Computed values

amorphous HfO2 with 6.7 OH per nm², then modified (added HCl: 0.8 per nm²), recoil ejection of Cl from the surface, momentum imparted along the outward normal to Cl lying 1.27 Å below the uppermost atom and held to the surface by 1 Cl-Hf bond, 1.19 nm² surface cell at 0 K by r2SCAN meta-GGA (remark: a learned potential made the glass) → length of its Cl-Hf bond to the surface (before the kick) 2.61 Å, Bader charge of the kicked Cl (before the kick) -0.75 e, mean Bader charge of the Hf bonded to it (before the kick) 2.62 e